At the r2SCAN+rVV10 level, the orthorhombic Al5As3S3 (210) surface (#33) shows a surface energy of 0.79 J/m².